CuNb2Se6 (C2/m) was studied in SCAN+rVV10, where its DOS near E_F (about ±0.2 eV) equals 0.370 states/eV per atom.

The (100) face of PdTi5 (Cmmm, No. 65) (4.4 Å thick film) was studied in r2SCAN, where its DOS near E_F (about ±0.2 eV) equals 1.870 states/eV per atom.